GGA-PBEsol gives Y5Ir4In [P4/mmm] a bulk modulus of 112 GPa.
GGA-PBEsol gives SrAuZn2Sn [I4mm] a bulk modulus of 66 GPa.
GGA-PBEsol gives BaNi3 [R-3m] a bulk modulus of 81 GPa.
GGA-PBEsol gives Cr2CoB2 [P4/mbm] a bulk modulus of 321 GPa.
GGA-PBEsol gives CaPtZn2 [R3m] a bulk modulus of 69 GPa.
SevenNet-l3i5 (machine-learned potential) predicts that V2MnPd8 [C2/m] has a bulk modulus of 139 GPa.
MACE-MPA-0 (machine-learned potential) predicts that HfTi3Zr4O4 [P3m1] has a bulk modulus of 185 GPa.
MACE-MPA-0 (machine-learned potential) gives Fe2CuCo2Pt4 [C2/m] a bulk modulus of 199 GPa.
GGA-PBEsol predicts that Cu2Ga4P2SeS3 [C2] has a bulk modulus of 83 GPa.
SevenNet-l3i5 (machine-learned potential) gives MgZr4Zn [P4/mmm] a bulk modulus of 77 GPa.
GGA-PBEsol gives CaMn2NP [Cmcm] a bulk modulus of 173 GPa.
SevenNet-0 (machine-learned potential) predicts that V4AuC2S [P-6m2] has a bulk modulus of 194 GPa.